crystal  symmetry  case  theory  electron effective mass [m_e]
CFN  Imm2, orthorhombic  -  rSCAN  0.76
half-Heusler TiNiGe  F-43m, cubic  under uniaxial strain of +1.6% in the [111] direction  SCAN  0.87
C2H4N2S2  P21/c, monoclinic  -  DFT (LDA)  1.21
LuAlCl6  C2  -  r2SCAN+D3(BJ)  1.14
zirconium titanate  I41md, tetragonal  -  DFT-PBEsol  1.12
SOI2  P21/m, monoclinic  -  r2SCAN+D3(BJ)  1.04
Nb2MoO8  Cmm2, orthorhombic  -  DFT (r2SCAN)  1.53
Zn2HgS2Te  I-4m2, tetragonal  -  DFT (r2SCAN)  0.11
CsKH2I4  I422, tetragonal  -  SCAN  0.72
Al7P2As3Sb2  R3m, rhombohedral  -  DFT (r2SCAN)  0.34
gamma-magnesium orthogermanate  -  7.5 GPa  HLE17  0.39
Mg2LaZnP3  P63/mmc  -  hybrid DFT (HSE06)  0.43